Computed values

| formula | space group | case | functional | remark | result |
|---|---|---|---|---|---|
| Sc₅GeTe₄ (011̄2) surface | R3̄m | - | r2SCAN+rVV10 | - | WF 3.91 eV |
| Ti4TaAl3 | I4/mcm | (211) surface | r2SCAN | - | WF 3.63 eV |
| Ti₅NbC₃ | C2/m | - | r2SCAN | - | ⟨γ⟩_Wulff 2.09 J/m²; particle flatness (Wulff model) 1.25; elongation of the crystal's equilibrium form 1.02; sphericity of the equilibrium crystal shape 0.87; formation energy of a 5 nm nanoparticle -0.449 eV/atom |
| NiFeO(PO₄) | Pnma | - | r2SCAN+U+rVV10 | - | maximum local magnetic moment 3.89 μ_B; volume magnetization μ0M 0.00 T; lowest energy among non-FM spin configurations, referenced to FM -71 meV per magnetic atom |
| ScAg4 | I4/m | - | r2SCAN | - | ρ 8.92 g/cm3; energy above the lowest-energy combination of other phases -11 meV per atom; E_coh 3.28 eV/atom; total DOS at the Fermi energy 0.36 per eV per atom |
| TbSb₃Te₆ | P2₁/m | - | HSE06 | 4f levels left out | calculated band gap 0.69 eV |
| Sc₄AuGa₃ (110) surface | P4/mmm | - | r2SCAN+rVV10 | - | WF 4.05 eV |
| Ba3Pd2Sn2 | Pbcm | - | r2SCAN | - | E_f -0.77 eV/atom |
| YAsO3 | Pnma | neutral O vacancy | HSE06 | - | total magnetic moment change ΔM upon vacancy formation 0.00 μ_B |
| Gd₂CoAl₄Ge₂ | I4/mmm | - | r2SCAN | - | root mean square Fermi velocity 4.88 10⁵ m/s; a-axis plasma energy ħω_p 3.12 eV; plasma energy along the b direction 3.12 eV; c-axis plasma frequency 1.37 eV |
| GdIr3B2 | P6/mmm | (10-11) surface | r2SCAN | - | surface energy per unit area 1.93 J/m² |
| Zr₂MoIn | Fm3̄m | - | r2SCAN | - | ⟨γ⟩_Wulff 1.84 J/m²; particle flatness (Wulff model) 1; elongation of the crystal's equilibrium form 1; sphericity of the equilibrium crystal shape 0.98; formation energy of a 5 nm nanoparticle 0.098 eV/atom |
| Sc₁₆Cu₃₂Ga₁₅Si | Im3̄m | - | r2SCAN | - | net spin moment 0.00 μ_B/atom |
| La3BiO6 | C2/c | - | the study of doping limits (r2SCAN, against HSE06's band edges) | - | lowest Fermi level attainable by p-type doping, referenced to the VBM 1.34 eV; n-type Fermi-level pinning position below the conduction band edge 0.98 eV |
| CsLaCdS₃ | Cmcm | - | HSE06 | - | net spin moment 0.00 μ_B/atom |
| Zr₂BN | Cmcm | - | r2SCAN, harmonic | - | frequency of the lowest-lying optic mode at the Brillouin-zone centre (r²SCAN, imaginary taken as negative) 128 cm-1; ω_max(Γ) (r2SCAN, no LO-TO splitting) 728 cm-1; lowest wavenumber of the cell-doubling phonons calculated with r2SCAN (negative if imaginary) 71 cm-1; most negative vibrational frequency with the r2SCAN meta-GGA (0 if all frequencies are real) 0 cm-1; highest frequency in the r²SCAN phonon dispersion 751 cm-1; mean phonon wavenumber at the r²SCAN level 356 cm-1 |
| Sr8Sb5Cl | I-4 | - | r2SCAN+rVV10 | - | G 19 GPa; Young's modulus E 47 GPa |
| Mo₃Si₄ | I4/mmm | dilute Cd impurity | r2SCAN | - | ΔH_sol(Cd) 2.38 eV; enthalpy of solution of Cd at saturation 2.38 eV; change in supercell volume due to one Cd atom 7.4 Å³ |
| ScNbN₂ (101̄1) surface | P6₃/mmc | - | r2SCAN | - | surface energy per unit area 2.57 J/m² |
| monoclinic Gd₂MoO₆ (421̄) surface | - | - | r2SCAN+U | - | ΔE_ads(H₂O) at a metal/metalloid cation site -1.41 eV; ΔE_ads(NH₃) at a metal/metalloid cation site -1.26 eV; adsorption energy difference (H₂O minus NH₃) at a metal or metalloid cation site -0.14 eV |
| Cd4ZnTe5 | R3m | neutral Cd vacancy | r2SCAN+rVV10 | - | total magnetic moment change ΔM upon vacancy formation 0.00 μ_B |
| AgIn₃₂As₇P₂₄ (111) surface | Cmm2 | - | r2SCAN+rVV10 | - | surface energy per unit area 0.77 J/m² |
| Cd₂₄Be₇SnSe₃₂ | P4̄3m | - | r2SCAN+rVV10 | - | ρ 5.46 g/cm3; energy above the lowest-energy combination of other phases 50 meV per atom; E_coh 3.04 eV/atom |
| Ti2Rh5Ga | Pbam | neutral Rh vacancy | r2SCAN | - | total magnetic moment change ΔM upon vacancy formation 0.00 μ_B |
| In5As3Se3 | Cm | neutral Se vacancy | r2SCANh | - | total magnetic moment change ΔM upon vacancy formation 0.00 μ_B |
| Ga₂SiS | I4̄2d | - | r2SCAN | - | ε_static (point-charge screening) 13.9 |
| langasite-type La₃Ga₅HfO₁₄ | - | - | r2SCAN (on a learned potential's structures, which DFT didn't relax again where its forces were small, with any size correction from that potential's own relaxations) | - | Em (H_i, 3D) 0.579 eV |
| Y₃CuO | Cmcm | - | r2SCAN | - | calculated band gap 0.00 eV |
| Ag₁₆ZnBe₇Si₈Te₃₂ | I4̄ | - | HSEsol | - | volume 27.3 Å³ per atom |
| Sc₃AsTe₂ | C2/m | - | r2SCAN | - | surface energy for the energetically favored orientation and termination 0.50 J/m²; Φ (lowest-energy face, lowest-energy termination) 3.42 eV |
| HfMnNi6 | P63/mmc | - | r2SCAN | - | E_f -0.29 eV/atom |
| monticellite (CaMgSiO₄) | Pnma | - | HSE06 | - | net spin moment 0.00 μ_B/atom |